DFT results

[transition-state theory with Eckart tunneling on PW6B95-D3(BJ)//ωB97X-D3(BJ)] formation of Ru(OH)ClF4 from RuOF4 and HCl via gas-phase addition (remark: not checked against measurements; spin-contaminated; needs a change of spin, so may be far slower; may be far slower at low pressure): log10 of the high-pressure-limit rate constant (cm³ molecule⁻¹ s⁻¹) for the triplet pathway at 100 °C = -28.7, log10 of the high-pressure-limit rate constant (cm³ molecule⁻¹ s⁻¹) for the triplet pathway at 200 °C = -25.2, log10 of the high-pressure-limit rate constant (cm³ molecule⁻¹ s⁻¹) for the triplet pathway at 300 °C = -22.8, log10 of the high-pressure-limit rate constant (cm³ molecule⁻¹ s⁻¹) for the triplet pathway at 400 °C = -21.2
[HSE06 on r2SCAN geometries] am-InGaZnO4, O atom (bonded to 2 In, 1 Ga and 1 Zn; 3.62 Å from the defect) at interstitial H (charge -1; as a hydroxyl; nearest metals Zn at 2.2 Å, Zn at 2.4 Å, In at 2.8 Å, Ga at 2.9 Å and Zn at 3.1 Å) (remark: such values missed their lab check; a learned potential made the glass; metals trap two of the electrons, and in HSE06 such forms are almost never as stable as charge +1; includes a lasting rearrangement of the glass): C_Q (e²qQ/h) of ¹⁷O = -2.72 MHz
[DFT-r2SCAN] wurtzite ZnO [P6_3mc], Ag_Zn, spin magnetic moments of 2 and 1 μB in charge states +1 and 0, respectively (remark: one charge would lose its carrier to a band): offset ΔQ of the potential energy curve minima for charge states +1 and 0 = 4.44 amu^½ Å, maximum atomic displacement between charge states +1 and 0 = 0.33 Å
[LAK on r2SCAN geometries] Ga-Zn-O in the amorphous phase (Ga:Zn at. ratio 1:1), O atom (bonded to 1 Ga and 2 Zn; 1.93 Å from the defect) at interstitial H (charge -1; as a hydroxyl; nearest metals Ga at 2.3 Å, Zn at 2.5 Å, Zn at 2.8 Å, Zn at 2.9 Å and Zn at 3.0 Å) (remark: such values missed their lab check; a learned potential made the glass; metals trap two of the electrons, and in HSE06 such forms are almost never as stable as charge +1; includes a lasting rearrangement of the glass): C_Q (e²qQ/h) of ¹⁷O = 3.18 MHz
[HSE06//r2SCAN+rVV10] Si(110) bearing one H per top Si atom, following adsorption of 3.2 HF per nm², removal of one surface atom as SiF2(g), surface area of 1.25 nm² per cell (remark: not checked against measurements; a rebuilt layer, which a real surface needn't reach; an upper bound): energy of removal at the most favourable site found, using surface ligands where any are needed = 1.85 eV
[CCSD(T)//ωB97X-D3(BJ)] gas-phase dissociative ionization e⁻ + Al(OiPr) → Al + OiPr⁺ (rearranged) + 2 e⁻ (remark: not checked against measurements): thermochemical onset at 0 K = 10.82 eV
[LC-ωPBE-D3(BJ)/SMD//B3LYP-D4] Ge-Si bond breaking by OH⁻(aq) in SiGe modeled as a GeH(GeH3)2-SiH3 cluster, explicit solvation by 3 extra waters, 1 molar etchant, direct channel, not via an adduct (remark: this method missed its lab check): ΔG(separated reactants → reactant complex) at 25 °C = 32.7 kJ/mol, ΔG(separated reactants → intermediate) at 25 °C, with the bond cleaved and a new substituent on the central atom = 128.0 kJ/mol, Gibbs free energy of the second transition state (H transfer) relative to the separated reactants at 25 °C = 136.3 kJ/mol, Gibbs free energy change from the separated reactants to the product complex at 25 °C = 35.0 kJ/mol
[harmonic transition-state theory on optB88-vdW//rev-vdW-DF2] detachment of acac from BH in BHOC(CH3)(CHC(CH3)(O))* on Ru(10-11), with both fragments remaining adsorbed, acac: acetylacetonate (remark: the same calculation in rev-vdW-DF2 missed its lab check on barriers; a lower path, on which other bonds change too, may exist; the barrier may be too low, as DFT didn't follow the whole path): log10 k_fwd (s⁻¹) at 200 °C = 2.3, log10 k_fwd (s⁻¹) at 300 °C = 4.2, log10 k_fwd (s⁻¹) at 400 °C = 5.6, log10(k_rev/s⁻¹) at 300 °C, per site at unit coverages = 0.7
[ωB97X-D3(BJ)] gaseous AsH(OH)⁺, singlet, cation of: hydrido(hydroxo)arsenic: harmonic vibrational wavenumber (mode 1 of 6, in increasing order) = 779 1/cm, harmonic vibrational wavenumber (mode 2 of 6, in increasing order) = 838 1/cm, harmonic vibrational wavenumber (mode 3 of 6, in increasing order) = 887 1/cm, harmonic vibrational wavenumber (mode 4 of 6, in increasing order) = 1030 1/cm, harmonic vibrational wavenumber (mode 5 of 6, in increasing order) = 2270 1/cm, harmonic vibrational wavenumber (mode 6 of 6, in increasing order) = 3734 1/cm
[HSE06 + Boltzmann transport with a constant relaxation time] Ni2 Sb1 Te2 [P6_3/mmc], r²SCAN geometry (remark: the same calculation in r2SCAN missed its lab check on Hall coefficients for a constant mean free path; without dispersion, so weakly bound layers or chains may lie too far apart; a component's sign depends on the scattering that is assumed; so anisotropic that a polycrystal's value can lie far from the mean): ordinary Hall coefficient R0 at 295 K in a weak field parallel to a (negative for electron-like carriers) = 6.06 ×10⁻¹⁰ m³/C, ordinary Hall coefficient R0 in the low-field limit (T = 295 K, H ∥ c, negative for electrons) = 7.26 ×10⁻¹⁰ m³/C, ordinary Hall effect (OHE) coefficient averaged over orientations at 295 K (weak field, negative for electrons) = 6.46 ×10⁻¹⁰ m³/C
[ωB97M-V//ωB97X-D3(BJ)] dissociative electron attachment to gas-phase RuO(OH)2 forming OH⁻ and RuO(OH) (remark: not checked against measurements; a ground state's spin is unsure): thermochemical onset at 0 K = 1.57 eV
[DFT-HSE06] monoclinic ZrO2 [P2_1/c], Rh_Zr, spin magnetic moments of 3 and 2 μB in charge states +2 and +1, respectively (remark: the same atoms are lower as another defect; such energies were too low in their lab check): vertical PL energy, conduction band electron captured by the defect at q = +2 = 3.72 eV